* SrSe2 [C2/c]: DFT (PBEsol) lowest optical phonon at the zone centre (negative if imaginary) 56.62 cm⁻¹, mean lattice thermal conductivity at 300 K 1.605 W/(m K), mean lattice thermal conductivity at 300 K with a single isotope of each element 1.615 W/(m K)